* an As vacancy with added 2 H near the interface of Al2O3 on As-terminated In0.5Ga0.5As(001), 1.1 Å into the In0.5Ga0.5As from interface 1, the upper As-terminated (001) face of In0.5Ga0.5As against Al2O3: TASK (remark: one site in one model; one charge is only metastable; the same calculation in HSE06 missed its lab check) transition level above valence band of In0.5Ga0.5As (+1/0) 0.90 eV, transition level above valence band of In0.5Ga0.5As (+1/-1) 0.93 eV, transition level above valence band of In0.5Ga0.5As (0/-1) 0.97 eV